Calculations on L12 LuAl3 (using the LuGa3 cell parameters) with PBE yield a direction-averaged Drude plasma frequency of 6.046 eV, a ⟨ρλ⟩ (orientational average) of 12.27 10⁻¹⁶ Ω m², a Hill-averaged Poisson ratio of 0.182, a polycrystalline longitudinal elastic wave velocity v_l of 5.181 km s⁻¹, a transverse acoustic velocity v_T in polycrystalline form of 3.231 km s⁻¹ and a Debye temperature (elastic) of 398.8 K.

Calculations on V2C in P-3m1 with PBE (remark: doubtful) yield a direction-averaged Drude plasma frequency of 2.328 eV, an ω_p (basal plane) of 2.314 eV, an intraband plasma energy for polarisation parallel to the c axis of 2.354 eV and a ρλ along the c-axis of 24.21 10⁻¹⁶ Ω m².

Calculations on L12 TiRh3 with PBE yield a direction-averaged Drude plasma frequency of 5.960 eV, a ⟨ρλ⟩ (orientational average) of 6.979 10⁻¹⁶ Ω m², a Hill-averaged Poisson ratio of 0.269, a polycrystalline longitudinal elastic wave velocity v_l of 6.206 km s⁻¹, a transverse acoustic velocity v_T in polycrystalline form of 3.489 km s⁻¹ and a Debye temperature (elastic) of 476.8 K. As measured, it has a Debye temperature of 526 K (calorimetric).

With PBE, we obtain for L12 CuAu3 (using the LiAu3 cell parameters) a direction-averaged Drude plasma frequency of 7.189 eV and a ⟨ρλ⟩ (orientational average) of 10.38 10⁻¹⁶ Ω m².

Calculations on CsCl-type IrAl (at 8 gigapascals) with LDA (VWN) yield a direction-averaged Drude plasma frequency of 4.467 eV and a ⟨ρλ⟩ (orientational average) of 22.50 10⁻¹⁶ Ω m².

With PBEsol, we obtain for VNb2CN2 in C2 (using the TaNb2CN2 cell parameters) (remark: doubtful) a direction-averaged Drude plasma frequency of 3.589 eV.

With PBE, we obtain for Sc2C in P-3m1 (remark: doubtful) a direction-averaged Drude plasma frequency of 2.641 eV, an ω_p (basal plane) of 3.004 eV, an intraband plasma energy for polarisation parallel to the c axis of 1.696 eV and a ρλ along the c-axis of 36.84 10⁻¹⁶ Ω m².

With PBEsol, we obtain for NaIn3 in Pm-3m (using the NaPb3 cell parameters) a direction-averaged Drude plasma frequency of 7.906 eV and a ⟨ρλ⟩ (orientational average) of 9.069 10⁻¹⁶ Ω m².

With PBEsol, we obtain for CaBi3 in Pm-3m a direction-averaged Drude plasma frequency of 6.783 eV and a ⟨ρλ⟩ (orientational average) of 12.19 10⁻¹⁶ Ω m².

With PBE, we obtain for Ti2TaRu3 in P4/mmm a direction-averaged Drude plasma frequency of 4.067 eV, an ω_p (basal plane) of 4.290 eV, an intraband plasma energy for polarisation parallel to the c axis of 3.579 eV, a ⟨ρλ⟩ (orientational average) of 13.54 10⁻¹⁶ Ω m², a ρλ perpendicular to the c-axis of 12.74 10⁻¹⁶ Ω m² and a ρλ along the c-axis of 15.47 10⁻¹⁶ Ω m².

Calculations on TlIn2 in P6/mmm (using the TlBi2 cell parameters) with PBEsol yield a direction-averaged Drude plasma frequency of 7.118 eV, an ω_p (basal plane) of 7.047 eV, an intraband plasma energy for polarisation parallel to the c axis of 7.257 eV, a ⟨ρλ⟩ (orientational average) of 10.84 10⁻¹⁶ Ω m², a ρλ perpendicular to the c-axis of 10.92 10⁻¹⁶ Ω m² and a ρλ along the c-axis of 10.68 10⁻¹⁶ Ω m².

Calculations on MgPd in Pm-3m (using the MgAu cell parameters) with PBE yield a direction-averaged Drude plasma frequency of 7.387 eV and a ⟨ρλ⟩ (orientational average) of 8.567 10⁻¹⁶ Ω m².

Calculations on NiCu2Ag in P4/mmm with PBE yield a direction-averaged Drude plasma frequency of 5.712 eV, an ω_p (basal plane) of 5.581 eV, an intraband plasma energy for polarisation parallel to the c axis of 5.966 eV, a ⟨ρλ⟩ (orientational average) of 9.294 10⁻¹⁶ Ω m², a ρλ perpendicular to the c-axis of 9.700 10⁻¹⁶ Ω m² and a ρλ along the c-axis of 8.576 10⁻¹⁶ Ω m².

Calculations on rhombohedral Bi in R-3m with PBE yield a direction-averaged Drude plasma frequency of 2.198 eV and an ω_p (basal plane) of 2.356 eV.

Calculations on PbGa2H2 in P-3m1 with PBEsol (remark: doubtful) yield a direction-averaged Drude plasma frequency of 3.304 eV, a ⟨ρλ⟩ (orientational average) of 32.69 10⁻¹⁶ Ω m² and a ρλ along the c-axis of 65.53 10⁻¹⁶ Ω m².

With LAK, we obtain for CsCl-type RhAl a direction-averaged Drude plasma frequency of 4.822 eV and a ⟨ρλ⟩ (orientational average) of 18.16 10⁻¹⁶ Ω m².